First-principles data

Within PBE+D3(BJ), a neutral Ga-on-S antisite in Ga4Se3S (P3m1) (under -2.4% of biaxial strain in the (0001) plane, 32-atom cell) is found to have an average outward movement of the atoms coordinating the defect site of -0.026 Å and a largest atomic shift in the host crystal of 0.136 Å.
Within AM05, the Ba₂LaNbO₆ (0 1 0) surface (C2/m, monoclinic) (12.3 Å thick) is found to have an EA of 1.66 eV.